HISS gives O vacancy near the amorphous HfO₂/amorphous Al₂O₃ interface (a-Al₂O₃ side, 0.1 Å from interface 1, local coordination 1 Al + 2 Hf) (remark: one site in one model; the same calculation in HSE06 missed its lab check) a defect effective U parameter centered on charge state -1 of 0.78 eV.
r2SCAN meta-GGA predicts that the H interstitial near the interface between HfO₂/SiO₂ and Si₀.₇₅Ge₀.₂₅(001) strained to Si (0.0 Å into the Si0.75Ge0.25 from interface 1, the upper (001) face of Si0.75Ge0.25 against SiO2, bonded to 1 Ge + 1 Si at charge +1, bonded to 1 Si at charge -1) (remark: one site in one model; the same calculation in HSE06 missed its lab check) has a defect effective U parameter centered on charge state 0 of 0.22 eV.
TASK predicts that H interstitial in the interfacial region of amorphous SiO₂ on the (2̄01) surface of β-Ga₂O₃ (1.5 Å deep in the amorphous SiO₂ measured from interface #2, number of bonds: 1 to O for charge +1 e, 1 to Ga for charge -1 e) (remark: one site in one model; the H stays a proton, with its electrons on the stack's own atoms; the same calculation in HSE06 missed its lab check) has a defect effective U parameter centered on charge state 0 of -1.93 eV.
r2SCAN meta-GGA predicts that interstitial-type H defect near the interface of an orthorhombic Hf₀.₅Zr₀.₅O₂(100) layer on non-crystalline Al₂O₃ (6.5 Å into orthorhombic Hf₀.₅Zr₀.₅O₂ from interface 1, bonded to 1 O in charge state +1 and to 1 Hf + 1 Zr in charge state -1) (remark: one site in one model; the H stays a proton, with its electrons on the stack's own atoms; its depth differs with its charge; the same calculation in HSE06 missed its lab check) has a defect effective U parameter centered on charge state 0 of -2.53 eV.
HISS gives O_i in the interfacial region of Al₂O₃ on Si(001) (1.9 Å from interface 2 into the Si, lower (001) Si face in contact with Al₂O₃, 2×Si bonds for Q = 0, 2×Si bonds for Q = -2) (remark: one site in one model; includes a wider rearrangement of the stack; its rebonding leaves an atom further out short of a bond; not converged with the cell's size; its depth differs with its charge; the same calculation in HSE06 missed its lab check) a defect effective U parameter centered on charge state -1 of 0.05 eV.
HISS predicts that the Si vacancy (V_Si) near the Al₂O₃/4H-SiC(0001) interface (site bonded to 3 C + 1 O, 0.8 Å into 4H-SiC from interface 1 on its Si face (0001) against Al₂O₃) (remark: one site in one model; the defect moves or rebonds away from this site; includes a wider rearrangement of the stack; a broken-symmetry spin state; the same calculation in HSE06 missed its lab check) has a defect effective U parameter centered on charge state 0 of -1.24 eV and a defect effective U parameter centered on charge state -1 of 0.97 eV.
TASK predicts that an O vacancy near the interface of HfO2/SiO2 on Si(110) (0.2 Å into the amorphous SiO2 from interface 1, the upper (110) face of Si against SiO2, at a site bonded to 2 Si) (remark: one site in one model; not converged with the cell's size; the same calculation in HSE06 missed its lab check) has a defect effective U parameter centered on charge state +1 of -2.70 eV and a defect effective U parameter centered on charge state -1 of -2.03 eV.
HSE06 hybrid DFT predicts that N on O's site near the interface of SiO2 on the polar faces of GaN (0.7 Å into the amorphous SiO2 from interface 1, the Ga face, (0001), of GaN against SiO2, at a site bonded to 2 Ga + 1 Si) (remark: one site in one model; this method missed its lab check) has a defect effective U parameter centered on charge state 0 of 1.14 eV.
HSE06 hybrid DFT gives substitutional Si on an Hf site near the amorphous HfO₂/amorphous SiO₂ interface (d = 0.3 Å from interface 2 into a-HfO₂, local coordination 7 × O) (remark: one site in one model; involves a charge at which the stack's own anions bond to each other; not converged with the cell's size; this method missed its lab check) a defect effective U parameter centered on charge state +1 of -0.98 eV.
TASK predicts that hafnium on the silicon site near the HfO₂/silicon(001) interface (2.7 Å into the Si from interface 2, the lower (001) face of Si against HfO2, at a site bonded to 4 Si) (remark: one site in one model; includes a wider rearrangement of the stack; not converged with the cell's size; its depth differs with its charge) has a defect effective U parameter centered on charge state +1 of -0.11 eV.
TASK gives a V_Ge center in the near-interface region of SiO₂-on-Si₀.₇₅Ge₀.₂₅(110) with Si₀.₇₅Ge₀.₂₅ strained in plane to Si (z = 6.5 Å into Si₀.₇₅Ge₀.₂₅, with z = 0 at interface 2, site surrounded by 1 Ge and 3 Si nearest neighbours) (remark: one site in one model; includes a wider rearrangement of the stack; the same calculation in HSE06 missed its lab check) a defect effective U parameter centered on charge state -1 of 0.28 eV.
TASK predicts that interstitial O atom in the vicinity of the a-ZrO₂/a-Al₂O₃ interface (z = 5.3 Å into a-ZrO₂ (z = 0 at interface 1), nearest bonded atoms 3 Zr at q = +2 and 3 Zr at q = -2) (remark: one site in one model; the defect moves or rebonds away from this site; not converged with the cell's size; its depth differs with its charge; the same calculation in HSE06 missed its lab check) has a defect effective U parameter centered on charge state +1 of -0.22 eV.
TASK predicts that an As vacancy near the interface of pseudomorphic In0.5Ga0.5P on GaAs(001) (4.9 Å into the GaAs from interface 1, at a site bonded to 4 Ga) (remark: one site in one model; the defect moves or rebonds away from this site; not converged with the cell's size; the same calculation in HSE06 missed its lab check) has a defect effective U parameter centered on charge state -1 of 0.40 eV and a defect effective U parameter centered on charge state -2 of -0.43 eV.
HISS gives an N vacancy near the interface of SiO2 on Si3N4 (model 2) (d = 2.2 Å from interface 2 into a-Si₃N₄, local coordination 3 × Si) (remark: one site in one model; the same calculation in HSE06 missed its lab check) a defect effective U parameter centered on charge state 0 of -0.41 eV and a defect effective U parameter centered on charge state -1 of 1.86 eV.
HSE06 hybrid DFT predicts that O interstitial in amorphous Ga₂O₃ (site where the defect resides as a peroxide in charge state 0, first O coordinated by Ga (2.14, 2.16 Å), second O by Ga (1.84 Å)) (remark: a learned potential made the glass; not checked against measurements, and a related check on crystals missed; a single hole may be bound too weakly; one site in one model; a lower form of another sort isn't counted) has a correlation energy U including structural relaxation of -1.20 eV.
TASK predicts that H_i in the interface region of HfO₂ on In-terminated InP(001) (4.5 Å into the InP from interface 2, the lower cation-terminated (001) face of InP against HfO2, bonded to 1 H at charge +1, bonded to 1 In at charge -1) (remark: one site in one model; the defect moves or rebonds away from this site; its depth differs with its charge; the same calculation in HSE06 missed its lab check) has a defect effective U parameter centered on charge state 0 of -2.94 eV.
HISS gives the N_Si defect near the polar-face SiO₂/4H-SiC interface (in 4H-SiC, 0.6 Å from C-face SiO₂/4H-SiC(0001̄) interface 2, site coordinated by 4 C) (remark: one site in one model; includes a wider rearrangement of the stack; the same calculation in HSE06 missed its lab check) a defect effective U parameter centered on charge state 0 of 1.05 eV, a defect effective U parameter centered on charge state -1 of 1.57 eV and a defect effective U parameter centered on charge state -2 of -0.15 eV.
TASK predicts that interstitial H near the interface of Al2O3 on In-terminated InAs(001) (2.0 Å into the InAs from interface 2, the lower cation-terminated (001) face of InAs against Al2O3, bonded to 1 As at charge +1, bonded to 1 In at charge -1) (remark: one site in one model; includes a wider rearrangement of the stack; not converged with the cell's size; the same calculation in HSE06 missed its lab check) has a defect effective U parameter centered on charge state 0 of -1.18 eV.
HISS predicts that the O interstitial near the amorphous Al₂O₃/bixbyite In₂O₃(001) interface (2.7 Å into the amorphous Al2O3 from interface 2, bonded to 1 Al + 1 In + 1 O at charge +2, bonded to 3 Al at charge -2) (remark: one site in one model; the defect moves or rebonds away from this site; its depth differs with its charge; the same calculation in HSE06 missed its lab check) has a defect effective U parameter centered on charge state 0 of 2.00 eV.
HSE06 hybrid DFT predicts that a Ga vacancy near the interface between Al₂SiO₅ and GaN(0001) (in GaN, 6.1 Å from interface 1 (GaN (0001), Ga face, against Al₂SiO₅), 4 N neighbours) (remark: one site in one model; a broken-symmetry spin state; this method missed its lab check) has a defect effective U parameter centered on charge state 0 of 0.65 eV.
HSE06 hybrid DFT gives interstitial O in a non-crystalline In-Ga-Zn mixed oxide (In:Ga:Zn = 5:1:6 by moles of metal) (at a site where it rests at charge 0 as a peroxide ion, with O bonded to In at 2.17 Å, Zn at 2.21 Å, In at 2.55 Å, and O bonded to In at 2.13 Å, In at 2.38 Å, In at 2.41 Å) (remark: a learned potential made the glass; not checked against measurements, and a related check on crystals missed; a single hole may be bound too weakly; one site in one model; a lower form of another sort isn't counted) a correlation energy U including structural relaxation of -1.30 eV.
TASK gives near-interface Al vacancy in Al₂O₃/Al₀.₂₅Ga₀.₇₅N(0001) (4.1 Å into Al₀.₂₅Ga₀.₇₅N from interface 2, N-face Al₀.₂₅Ga₀.₇₅N (0001̄) / Al₂O₃, 4-fold N coordination) (remark: one site in one model; a broken-symmetry spin state; the same calculation in HSE06 missed its lab check) a defect effective U parameter centered on charge state 0 of 0.76 eV.
HSE06+D3(BJ) predicts that a missing Mo atom near the interface between an amorphous SiO₂ overlayer and monolayer MoS₂ (z = 3.1 Å into the ML MoS₂ from interface 1, site with 6 S nearest neighbours) (remark: one site in one model; includes a wider rearrangement of the stack; the carrier is trapped on other atoms nearby; not converged with the cell's size; a broken-symmetry spin state; this method missed its lab check) has a defect effective U parameter centered on charge state -2 of 1.12 eV.
HSE06 hybrid DFT gives In-for-P substitution near the interface of pseudomorphic In₀.₅Ga₀.₅As on InP(001) (depth 8.1 Å in InP from interface 1, 4 In nearest neighbours) (remark: one site in one model; not converged with the cell's size; this method missed its lab check) a defect effective U parameter centered on charge state +1 of 0.36 eV.